DFT results

## monoclinic Ga6AlInAs7Sb (Cm, #8)
r2SCANh results
remark: doubtful: it includes the strain energy of another functional's geometry
excess enthalpy over a mechanical mixture of Cm Ga6Al2As7Sb and Cm Ga6In2As7Sb: 2.264 meV/atom